## Ta<sub>2</sub>Ir<sub>2</sub>SnGe [Pm]
r²SCAN shifted to the HSE06 gap results
refractive index n along [010] at λ = 589 nm: 4.67
refractive index for 589 nm light polarised at an angle of 7° to the a-axis: 4.68
RI at 589 nm (close to the ab-plane normal): 4.70

## K2ScInI6 [R3]
r²SCAN+rVV10 results
electric field gradient V<sub>zz</sub> at Sc: 0.09 ×10²¹ V/m²
asymmetry parameter η of the Sc EFG tensor: 0.00
Sc quadrupolar coupling constant C<sub>Q</sub> (absolute value): 0.478 MHz
Sc NQR frequency ν<sub>NQR</sub> (highest line): 0.102 MHz
electric field gradient V<sub>zz</sub> at In: 0.96 ×10²¹ V/m²
asymmetry parameter η of the In EFG tensor: 0.00